| Crystal | Case | Method | Remark | Result |
|---|---|---|---|---|
| bond scission in Co(CO)3(NO)* to give Co(CO)3* and NO* on Si-terminated CoSi2(111) with a pre-existing H adlayer of 8.1 atoms per nm² | 1.12 nm² of surface per periodic cell | harmonic transition-state theory on RPBE//rev-vdW-DF2 | the layer rearranges into a lower form than its reference; counts from the reactant's rearranged layer; the top may be too high, as its layer is in a higher form than the reactant's; DFT didn't follow the whole path; may be too fast, as any rise to the separated fragments isn't counted; the reactant is unbound in this method, so this means little | log10(k_1/s⁻¹), forward step, T = 200 °C -1.2; log10(k_1/s⁻¹), forward step, T = 300 °C 1.0; log10(k_1/s⁻¹), forward step, T = 400 °C 2.5 |
| reaction Rh(acac)(cod)* → Rh(acac)* + cod* on Rh(111) precovered with 10.2 H per nm² | 1.57 nm² cell, acac: acetylacetonate, cod: 1,5-cyclooctadiene | harmonic transition-state theory on optB88-vdW//rev-vdW-DF2 | the same calculation in rev-vdW-DF2 missed its lab check on clean surfaces' barriers; only an estimate, as no saddle converged; may be too fast, as any rise to the separated fragments isn't counted | log10(k_1/s⁻¹), forward step, T = 200 °C -1.8; log10(k_1/s⁻¹), forward step, T = 300 °C 1.3; log10(k_1/s⁻¹), forward step, T = 400 °C 3.6; log10 of the reactive sticking probability at 300 °C, assuming no blocking by the layer 0.0 |
| cyclo[C(CHCH2)CHCHCHCH]* ⟶ cyclo[C(CHCH)CHCHCHCH]* + H* on Ni2Al3(10-11) with Al termination | - | harmonic transition-state theory on optB88-vdW//rev-vdW-DF2 | the same calculation in rev-vdW-DF2 missed its lab check on barriers | log10(k_1/s⁻¹), forward step, T = 200 °C -4.3; log10(k_1/s⁻¹), forward step, T = 300 °C -1.2; log10(k_1/s⁻¹), forward step, T = 400 °C 1.0; log₁₀(k_−1/s⁻¹), reverse step, per site with θ = 1 for each reacting adsorbate, T = 300 °C 0.0 |
| reaction Ir(hfac)(CO)2* → Ir(hfac)(CO)* + CO* on Ir(111) precovered with 4.3 C2H5 per nm² | 1.61 nm² cell, hfac: hexafluoroacetylacetonate | harmonic transition-state theory on rev-vdW-DF2 | this method missed its lab check on clean surfaces' barriers; may be too fast, as any rise to the separated fragments isn't counted | log10(k_1/s⁻¹), forward step, T = 200 °C 9.9; log10(k_1/s⁻¹), forward step, T = 300 °C 10.5; log10(k_1/s⁻¹), forward step, T = 400 °C 10.8 |